DFT results

Task: estimate the r2SCAN+rVV10 result for rubidium tantalum chloride (RbTaCl$_{6}$) [#15] (temperature: 300 K).
Answer: frequency below which heat is carried (50%) 30 cm-1 and frequency below which heat is carried (90%) 157 cm-1